crystal	space group	system	method	remark	result
InCl3(ads) on surface-fluorinated monoclinic-phase HfO2(-111) with 18.3 F per 100 Å²	-	coverage 0.76 per nm², intact	r2SCAN+rVV10	partly dissociated, with a bond stretched by over 18%; the surface is metastable, as it has a lower form; a bond of the surface opens	shortest bond from adsorbate Cl to surface Hf 2.51 Å; shortest bond from adsorbate In to surface F 2.15 Å; largest change in In-Cl bond length on adsorption 0.427 Å
S substituting for Si at the Σ9 (221)[1-10] symmetric tilt grain boundary in fluorite CoSi2	-	substituting on the most compressed Si site, one solute atom per 1.27 nm²	r2SCAN meta-GGA	not checked against measurements	segregation energy from a substitutional site in bulk CoSi2 (negative if bound) -0.34 eV
4H-SiC(0001) with 1 ML of H (one atop each surface Si)	-	reaction Si-H* + MoO2Cl2 → Si-(MoO2Cl2·H)*, 0.98 nm² cell	optB88-vdW//r2SCAN+rVV10	r2SCAN+rVV10 missed its lab check on barriers; on the hexagonally stacked one of this polytype's two terraces	activation barrier (from the adsorbed state) 1.16 eV; transition-state energy (relative to the separated reactants) 0.77 eV
gaseous Ge(O)H2	-	name: dihydridooxogermanium	ωB97X-D3(BJ)	-	zero-point energy 0.463 eV
Al	Fm-3m	H bound to a monovacancy, H next to 3 Al, including the vacancy's formation, H taken from H2 gas	PBEsol on rescaled r2SCAN geometries	not checked against measurements	solution energy (without zero-point energy) 1.01 eV; solution energy (with zero-point energy from r2SCAN) 1.05 eV
the aqueous cleavage of the Si-O bond of Si(OH)F2-OH by acid hydrolysis with H3O⁺	-	3 further explicit waters, etchant at 1 mol/L, associative path	ωB97M-V/C-PCM//B3LYP-D4	this method missed its lab check; probably too high, as the hydronium must stay beside the bond	Gibbs energy barrier at 25 °C (largest rise from the reactants or any minimum reached first) 65.3 kJ/mol; log10 of the Eyring rate per bond in s⁻¹ (25 °C, 1 mol/L of etchant) 1.4
gas-phase DI channel e⁻ + ZrClBr → 2e⁻ + ZrCl⁺ + Br	-	-	PBE0-D3(BJ)//ωB97X-D3(BJ)	not checked against measurements	thermochemical threshold energy at 0 K 11.25 eV
amorphous indium gallium zinc oxide with an atomic ratio of In:Ga:Zn = 5:1:3	-	O atom (bonded to 2 In and 1 Ga; 1.88 Å from the defect) at interstitial H (charge +1; as a hydroxyl; nearest metals In at 2.5 Å, In at 2.7 Å, Zn at 2.8 Å, In at 2.9 Å and In at 3.0 Å)	HSE06 on r2SCAN geometries	such values missed their lab check; a learned potential made the glass	quadrupole coupling C_Q of ¹⁷O 4.36 MHz
Au	Fm-3m	in tension along [110], other stresses relaxed	DFT (PBEsol)	not checked against measurements; so low a stress is rough, and there may be a later peak	engineering tensile strain at the peak stress 5.0 %
aqueous half-reaction [MoOF(OH)2(H2O)2] + e⁻ ⇌ [MoF(OH)4(H2O)]⁻	-	-	ωB97M-V/SMD//B3LYP-D4 with no outer waters and a literature proton hydration energy	this method missed its lab check; the method's mean absolute error on like measurements is 0.49 V	standard reduction potential vs SHE -0.60 V
adsorbed CO on Si-terminated NbSi2(10-12)	-	-	optB88-vdW//rev-vdW-DF2	the same calculation in rev-vdW-DF2 missed its lab check	adsorption energy (negative if bound) -1.37 eV; formation energy (against CH4(g), H2O(g) and H2(g)) 1.26 eV
0.25 ML O(fcc)/Ir(111)-(2×2)	-	Al atom (in AlCl2; bonded to 2 Cl, and to O and Ir of the surface) of reacted AlMeCl2 (split into AlCl2 (on Ir and O) and CH3 (on O)), coverage 0.98 per nm²	r2SCAN ΔSCF on r2SCAN+rVV10 geometries	its lab check passed, but had no case like this; its calibration, in a metal, may not carry over; other products may be lower	core-level Al 2p3/2 binding energy (from the Fermi level, calibrated to one measured line) 73.28 eV
bare α-Al2O3(0001)	-	surface O atom (bonded to 3 Al, and to Hf of the adsorbate; 0.2 Å below the adsorbate-free surface's top heavy atom; one of 2 alike) beside the adsorbed product of the step HfCl4 → HfCl3* + Cl*, coverage 0.73 per nm²	r2SCAN+rVV10	the product may have lower forms	shortest bond length O-Al 1.78 Å; longest bond length O-Al 2.03 Å; bond length O-Hf (to the adsorbate) 2.09 Å
adsorbed SiCl2 on Si-terminated NiSi2(111)	-	-	r2SCAN+rVV10//rev-vdW-DF2	the same calculation in rev-vdW-DF2 missed its lab check	adsorption energy (negative if bound) -2.03 eV; formation energy (against HCl(g), SiH4(g) and H2(g)) -1.94 eV
gaseous BCl3(PH3)	-	name: trichloro(phosphine)boron	B2GP-PLYP-D3(BJ)//ωB97X-D3(BJ)	not checked against measurements	vertical ionization energy 10.39 eV; adiabatic electron affinity 0.52 eV; anion vertical detachment energy 1.93 eV
Sn-doped Sr2TiO4 (Ruddlesden-Popper phase, 2 Ti replaced per 4 formula units)	-	lowest arrangement found, stress-free, space group Cmmm	DD-PBE0 on r2SCAN+rVV10 geometries	not checked against measurements; its symmetry isn't settled	calculated band gap 5.49 eV
TiSi2	Fddd	stoichiometric crystal, with a the shortest axis and c the longest	RPBE + transition-state theory with r2SCAN vibrations	the same calculation in r2SCAN missed its lab check on diffusion in compounds; leaves out a mechanism that could be faster; a lower path may exist	Arrhenius activation energy at 300 °C of the net-transport (not tracer) diffusivity of whole formula units (along b) 4.78 eV; log10 of the net-transport (not tracer) diffusivity of whole formula units in cm²/s at 100 °C (along b) -62.4; log10 of the net-transport (not tracer) diffusivity of whole formula units in cm²/s at 300 °C (along b) -39.9; log10 of the net-transport (not tracer) diffusivity of whole formula units in cm²/s at 400 °C (along b) -33.6
oxygen-deficient monoclinic HfO2 (P21/c) with Al at a cation fraction of 12.5%, compensating vacancies at 3.12% of the oxygen positions and plane-by-plane dopant filling of contiguous cation planes normal to the polar cell's b axis	-	stress-free, Hf28Al4O62 cell	r2SCAN+rVV10	-	mean Born effective charge of Al 3.23 e; mean Born effective charge of Hf 5.02 e; mean Born effective charge of O -2.48 e
reaction Al(N(CH3)2)2* + TiCpCl3* → Al(N(CH3)2)2Cl* + TiCpCl2* on Al-terminated Al3Ti(110)	-	-	optB88-vdW//rev-vdW-DF2	the same calculation in rev-vdW-DF2 missed its lab check	activation barrier from the separately adsorbed reactants 0.03 eV
OH-terminated α-cristobalite SiO2(101) (4.9 single silanols/nm²)	-	etch step (*CH2)(*O)2SiF + HF(g) + H2O(g) → (*O)2SiF2 + *CH3 + H2O(g) (HF breaking the Si-C back bond, with H2O as the proton's relay; CH2 in place of one of the site's O neighbours), 1.63 nm² cell	r2SCAN+rVV10	this method missed its lab check on barriers	activation barrier (from the adsorbed state) 2.12 eV; transition-state energy (relative to the separated reactants) 0.81 eV; reverse barrier (from the adsorbed products) 1.97 eV
aqueous-phase attack of the OH⁻ ion that cleaves the Si–N bond of Si(NH2)(OH)2-NHSiH3 (a cluster representing silicon nitride)	-	3 further explicit waters, etchant at 1 mol/L, associative path	DLPNO-CCSD(T)/CBS//B3LYP-D4 plus ωB97M-V/SMD solvation	this method missed its lab check; probably overstates the barrier, as another protonated group would leave first; ωB97M-V's Si-N barriers are far below those from measured etch rates	Gibbs energy barrier at 25 °C (largest rise from the reactants or any minimum reached first) 49.3 kJ/mol; log10 of the Eyring rate per bond in s⁻¹ (25 °C, 1 mol/L of etchant) 4.2
S segregant at the coincidence interface between Rh(111) and β-Si3N4(0001)	-	one solute atom per 1.56 nm², matched at 25:3 surface cells, rotated by 30°, Si3N4 strained by 2% and 2%	r2SCAN meta-GGA	not checked against measurements; an idealized interface, with no sites tried inside the Si3N4; the host has moments that may be an artifact; includes a transfer of charge that parted faces wouldn't have	free-surface segregation energy from a substitutional site in bulk Rh (negative if bound) (solute on the Si3N4 fracture surface) -1.33 eV
gaseous W(CO)5(PH3)	-	name: pentacarbonyl(phosphine)tungsten	binary-encounter-Bethe (BEB) theory on Hartree-Fock orbitals with an ωB97M-V threshold	not checked against measurements; its ionization threshold is unsure; Hartree-Fock's electronic state may differ from DFT's	total electron-impact ionization cross section at 50 eV 20.6 Å²; total electron-impact ionization cross section at 70 eV 22.4 Å²; total electron-impact ionization cross section at 100 eV 22.4 Å²; total electron-impact ionization cross section at 200 eV 18.5 Å²; total electron-impact ionization cross section at 500 eV 11.3 Å²; total electron-impact ionization cross section at 1000 eV 6.93 Å²
Sc/Nb co-doped orthorhombic Pbcn HfO2 with 3.12% Sc and 3.12% Nb on the cation sites	-	stress-free, one quasi-random Hf30ScNbO64 cell	HSE06 on r2SCAN+rVV10 geometries	not checked against measurements	calculated band gap (counting any defect levels) 5.20 eV
GaP(1 1 0)	F-43m	19.3 Å slab, relaxed in the 1×1 cell, cut between atomic planes 1.93 Å apart, with Ga and P outermost on both sides, for the Ga atom 2.04 Å below the outermost atom	r2SCAN meta-GGA	-	outward displacement from the bulk site 0.08 Å; lateral displacement from the bulk site 0.03 Å; Bader charge 0.88 e; shortest Ga-P distance 2.363 Å
amorphous InGaZnO4 of low density (5.24 g/cm³)	-	O atom (bonded to 3 In and 1 Ga; 3.43 Å from the defect) at interstitial H (charge -1; as a hydroxyl; nearest metals In at 2.5 Å, In at 2.7 Å, Zn at 2.8 Å, In at 2.8 Å and In at 3.1 Å)	LAK on r2SCAN geometries	such values missed their lab check; a learned potential made the glass; metals trap two of the electrons, and in HSE06 such forms are almost never as stable as charge +1; includes a lasting rearrangement of the glass	quadrupole coupling C_Q of ¹⁷O -2.73 MHz
gas-phase dissociative electron attachment e⁻ + GaH3(NCMe) → GaH2(NCMe)⁻ (as loosely held pieces) + H	-	NCMe: acetonitrile	ωB97M-V//ωB97X-D3(BJ)	not checked against measurements	thermochemical threshold energy at 0 K 2.28 eV
180° polarization domain wall on (10-10) in wurtzite-structure Al0.750Yb0.250N	-	the zigzag inversion boundary IDB*, one random arrangement of 216 sites	LDA on r2SCAN+rVV10 geometries	not checked against measurements	wall energy 140 mJ/m²; mean barrier for the wall to move one step, held flat 388 mJ/m²
gas-phase dissociation TMDSO → (CH3)2SiHOSi(CH3)2 + H	-	parent molecule: 1,1,3,3-tetramethyldisiloxane	r2SCAN-D4//ωB97X-D3(BJ)	not checked against measurements	bond dissociation energy at 0 K 3.81 eV
N dopant at the O site of amorphous In-Zn-O with cation ratio In:Zn = 1:2	-	at an O site originally bonded to Zn at 1.96 Å, In at 2.22 Å, In at 2.23 Å, In at 2.26 Å, Fermi level at the conduction band minimum, against ½N2 and ½O2	HSE06 (relaxed in HSE06)	a learned potential made the glass; not checked against measurements, and a related check on crystals missed; one site in one model	formation energy (charge +1) 5.68 eV; formation energy (charge 0) 4.82 eV; formation energy (charge -1) 3.92 eV
gas-phase reaction SiCl(OSiH3)⁻ → SiCl⁻ + SiH3O	-	-	ωB97M-V//ωB97X-D3(BJ)	not checked against measurements	dissociation energy at 0 K 4.99 eV
isolated system of one neutral molybdenum atom and one neutral palladium atom	-	lowest electronic state found, spin-unrestricted	scalar-relativistic r2SCAN	spin-contaminated, so the true ground state's may differ	net number of unpaired spins (0.45 Å apart) 2; net number of unpaired spins (0.6 Å apart) 4; net number of unpaired spins (2 Å apart) 4; net number of unpaired spins (2.2 Å apart) 4